HfPtSSe3 in Pm / optB88-vdW / bulk modulus 38 GPa
Nb2Ru3Sn2 in R3m / MACE-MPA-0 (machine-learned potential) / bulk modulus 213 GPa
Cr3Si-type Ta3Pt / PET-OMAD-S (machine-learned potential) / bulk modulus 225 GPa
MoW2B6 in R-3m / HSE / bulk modulus 332 GPa
KLiZnTe2 in I-4m2 / GGA-PBEsol / bulk modulus 23 GPa
Ta4CN3 in Cmm2 / PET-OMat-S (machine-learned potential) / bulk modulus 329 GPa
Sc2PdAg in P4/mmm / HSE / bulk modulus 97 GPa
CrB-type CaSi / GGA-PBEsol / bulk modulus 57 GPa